Calculated properties

compound  space group  functional  bulk modulus [GPa]
Mn5PdS8  F-43m, #216  DFT (r2SCAN)  77
Ti3Se3S  P63/m, #176  r2SCAN+rVV10  71
KSi3As3  Pbam, #55  DFT (r2SCAN)  30
CoZn3  I4/mmm, #139  DFT (r2SCAN)  131
AuCd8Zn7Sn16Sb32  P-4  r2SCAN+rVV10  48
Ca2AgZn3  Cm, #8  r2SCAN+rVV10  54
LaIn2Bi  P4/mmm  DFT-PBEsol  56
Nd4As3S  I4/mmm, #139  r2SCAN+rVV10  82
Cs2CaBr4  I4/mmm, #139  DFT (r2SCAN)  16
Hf2NbIn  P4/mmm, #123  DFT (r2SCAN)  115
Zr2CoCuSn2  P3m1, #156  DFT (r2SCAN)  115
LaTh4N5  I4/m  r2SCAN+rVV10  178
BaAl(BO3)F2  P-62c, #190  r2SCAN+rVV10  85
Pb2TeCl2  Pnma, #62  r2SCAN+rVV10  21
InGaSeS  R3m  r2SCAN+rVV10  32
Ba2Sr(AsO4)2  R-3m, #166  DFT (r2SCAN)  81
Sc3MgRu2  P4/mmm  DFT-PBEsol  86
Y6As5Te  C2/m, #12  r2SCAN+rVV10  81
DyMnAl  Imma, #74  DFT (r2SCAN)  71
Ni4ScSb3O12  P1, #1  r2SCAN+U+rVV10  146
PtGa24B7N32  P1, #1  DFT (r2SCAN)  204
Fe14CoAl  Cmmm, #65  DFT (r2SCAN)  173
Fe4Ni5Zn  C2/m, #12  DFT (r2SCAN)  179
Cu2CdSnSe2S2  C2, #5  DFT (r2SCAN)  66